Calculated properties

When an In atom (bonded to 6 O; 3.96 Å from the defect) at an O vacancy holding one H (charge +1; as H on metal; the missing O was bonded to 3 In; nearest metals In at 1.9 Å, In at 2.2 Å, In at 2.8 Å, In at 3.3 Å and In at 3.6 Å) in a-InGaZnO (In:Ga:Zn = 10:1:1) is calculated with r²SCAN (remark: not checked against measurements; a learned potential made the glass; without the cell's charged background, about 0.2 eV higher per unit of positive charge; with the core hole its sign may differ), the initial-state In 1s core-level binding energy shift relative to the In average in the defect-free film is 0.03 eV and the initial-state contribution to the In 1s binding energy shift, referenced to the same atom with no defect present is 0.01 eV.

We ran r²SCAN on an In atom (bonded to 5 O; 2.74 Å from the defect) at an O vacancy (charge +2; the missing O was bonded to 3 In; nearest metals In at 2.3 Å, In at 2.5 Å, In at 2.7 Å, In at 3.2 Å and Ga at 3.5 Å) in a-InGaZnO$_4$ obtained at a quenching rate of 270 K ps⁻¹ (remark: not checked against measurements; a learned potential made the glass; without the cell's charged background, about 0.2 eV higher per unit of positive charge; with the core hole its sign may differ) and found that its initial-state In 1s core-level binding energy shift relative to the In average in the defect-free film is 0.10 eV and its initial-state contribution to the In 1s binding energy shift, referenced to the same atom with no defect present is 0.08 eV.